According to rev-vdW-DF2, the band of the Si-O stretch of O bonded to Hf and Si (the higher in wavenumber of 2 such; one mode per cell) at the reacting site before the step O-H* + (O)2Hf(C5H5)(NMe2)* → (O)3Hf(C5H5)* + HNMe2 (earlier: HfCp(NMe2)3 binds at O-H and loses NMe2 as HNMe2, then the grafted group loses NMe2 as HNMe2 to another O-H) on amorphous SiO2 with 4.1 OH/nm² (A_cell = 1.5 nm²) (remark: such values missed their lab check in r2SCAN+rVV10; one small patch, and a learned potential made the glass) has a harm. freq. of 999 cm⁻¹.